First-principles data

According to GFN1-xTB (tight binding), B4As3P (P-43m, #215) has a bulk modulus B of 156 GPa.
According to HSE06, a (001)-oriented ZnSrCl4 surface (I41/a, #88) (film thickness 10.7 Å) has a calculated energy gap of 5.90 eV.